Calculated properties

Task: estimate the PBEsol on HSE06 geometries result for a C–H defect pair (C_O–H_i) in monoclinic ZrO2 (charge 0, spin 1/2, on the O site with 3 Zr at a mean 2.09 Å, about C1 symmetry, nucleus: Zr with 6 O at 2.10 to 2.24 Å, 1 C at 2.21 Å and 1 H at 2.25 Å, 2.21 Å from the atom with the most spin) (remark: this charge is never the stable one; the isotropic part lacks core polarization).
Answer: anisotropic component (A∥ − A_iso)/2 of the ⁹¹Zr hyperfine tensor -4.44 MHz